Calculated properties

## ScN in I4/mmm, no. 139, ε_biaxial = +1.6%, strain plane (001)
WC results
density of states within about 0.4 eV of the Fermi energy: 0.038 states/eV per atom

## HfWNi₄, (100)-oriented slab, approximately 8 Å in thickness, {001}-oriented with respect to the parent tetragonal axes
WC results
work function: 5.0 eV